DFT results

crystal  space group  theory  hole mass (in the ab plane) [m_e]
BaLa5Cr5TiO18  P3  r2SCAN+U  6.9